Calculated properties

We ran DFT (PBE) on a W atom occupying a Hf lattice site in cubic Hf1 Mo4 Zr1 (F4̄3m, cubic) (substituted fraction x = 1/4) and found that its a-axis length is 7.564 Å, its average distance from the dopant site to its 16 nearest neighbors is 3.154 Å and its relative change in volume per atom is -1.146 %.